DFT results

a free-standing (100) film of 4 cation layers cut from monoclinic (P21/c) HfO2, bare by one-shot HSE06 on r²SCAN+rVV10 orbitals and geometries (remark: not checked against measurements) → surface energy (mean of both faces) 1.8 J/m², energy relative to the bulk monoclinic (P21/c) phase 772.8 meV per cation